crystal, case, theory, remark, transition level above valence band of amorphous In2O3 (+2/+1) [eV], transition level above valence band of amorphous In2O3 (+1/0) [eV]
O vacancy decorated with 2 F atoms near the amorphous HfO2/amorphous In2O3 interface, 0.6 Å into the amorphous In2O3 from interface 1, HISS, one site in one model; a metastable level in HSE06; the same calculation in HSE06 missed its lab check, 1.62, 1.05